Simulation summary

When RuIr2 (0001) (P-3m1, trigonal) (film 13.4 angstroms in thickness) is calculated with DFT (PBE), the density of states within about 0.2 eV of the Fermi energy is 1.093 states/eV per atom. When a two-dimensional structure of Sb2SeTe2 (R3m, rhombohedral) (1 layer thick) is calculated with r2SCAN+D3(BJ), the formation energy per atom is -0.10 eV per atom. When LaIrCd (P-62m, hexagonal) is calculated with TPSS, the computed VBM–CBM gap is 0.00 eV. We ran DFT (PBE) on a (110) film of CoFe (about 10 Å thick) (remark: doubtful) and found that its DOS spin polarization near E_F is -46.41 %.